According to r2SCAN+U+rVV10, Fe2TcI8 (space group C2/m) has a magnetic moment per atom of 0.00 μ_B/atom.

According to r2SCAN, Nb2NiS4 (space group Pnnm) has a magnetic moment per atom of 0.00 μ_B/atom.

At the r2SCAN+U level, Ag2CrH2F8 (space group C2/m) shows a magnetic moment per atom of 0.15 μ_B/atom.

At the r2SCAN+U+rVV10 level, Tl2InCrCl6 (space group R-3) shows a magnetic moment per atom of 0.00 μ_B/atom.

At the r2SCAN level, Ti4TaAl3 (space group P4/mmm) shows a magnetic moment per atom of 0.00 μ_B/atom.

According to r2SCAN, Na3Ca3OsO8 (space group R-3m) has a magnetic moment per atom of 0.07 μ_B/atom.

According to r2SCAN, ZrMnGe2 (space group P4/nmm) has a magnetic moment per atom of 0.00 μ_B/atom.

According to r2SCAN+U, Rb2Mn3O4 (space group C2/c) has a magnetic moment per atom of 0.00 μ_B/atom.

According to r2SCAN, Rb4HgF7 (space group C2/m) has a magnetic moment per atom of 0.00 μ_B/atom.

According to r2SCAN, Mn3As7 (space group Im-3m) has a magnetic moment per atom of 0.00 μ_B/atom.

At the r2SCAN level, FeNi6Au (space group P4/mmm) shows a magnetic moment per atom of 0.90 μ_B/atom.

At the r2SCAN level, Mn8Co (space group I4/mmm) shows a magnetic moment per atom of 0.00 μ_B/atom.

According to r2SCAN, Sc3Mn2RuGe3 (space group Amm2) has a magnetic moment per atom of 0.00 μ_B/atom.

At the r2SCAN+rVV10 level, Ba2ThUS6 (space group P21/c) shows a magnetic moment per atom of 0.20 μ_B/atom.

According to r2SCAN, Pd14AgGe (space group Amm2) has a magnetic moment per atom of 0.20 μ_B/atom.

At the r2SCAN level, Ba5Ca (space group P4/mmm) shows a magnetic moment per atom of 0.05 μ_B/atom.

At the r2SCAN level, Ti2VSn (space group P4/mmm) shows a magnetic moment per atom of 0.00 μ_B/atom.

At the r2SCAN level, CaHfZn (space group P4/nmm) shows a magnetic moment per atom of 0.00 μ_B/atom.

At the r2SCAN+U level, LiSrFeF6 (space group P21/c) shows a magnetic moment per atom of 0.00 μ_B/atom.

At the r2SCAN+rVV10 level, CuPO3F·2H2O (space group P21/c) shows a magnetic moment per atom of 0.00 μ_B/atom.

At the r2SCAN+rVV10 level, PuBi (space group Fm-3m) shows a magnetic moment per atom of 0.00 μ_B/atom.

At the r2SCAN level, Na2Cu2TiSe4 (space group C2/m) shows a magnetic moment per atom of 0.01 μ_B/atom.

At the r2SCAN+U level, Rb2NiOsO6 (space group P-3m1) shows a magnetic moment per atom of 0.00 μ_B/atom.

At the r2SCAN level, AgCuF3 (space group I4/mmm) shows a magnetic moment per atom of 0.00 μ_B/atom.